Q: What does r2SCAN meta-GGA give for Ge₂Si₄Ta₂Ti (C2) (remark: doubtful: it includes the strain energy of another functional's geometry)?
A: The formation energy from the elements is -0.4 eV per atom.

Task: estimate the PBE+D4 result for ordered Mg₀.₂₅Zn₀.₇₅S (Pmc2₁) (remark: doubtful: it includes the strain energy of another functional's geometry).
Answer: formation energy from the elements -1.1 eV per atom